Calculated properties

Within DFT (PBEsol), Ag3Zn3AlSn in Pm is found to have a mean Al-site bond distance (CN = 10) of 2.923 Å.